DFT results

Hartree-Fock gives cubic cesium vanadium nitride (CsVN2) (Fd-3m, cubic) (+1% uniaxial strain along [110]) a calculated energy gap of 7.6 eV.
PBEsol+D3 gives tetragonal BaSrCa2P2O (I4mm, tetragonal) a mean atomic volume of 24 Å³/atom.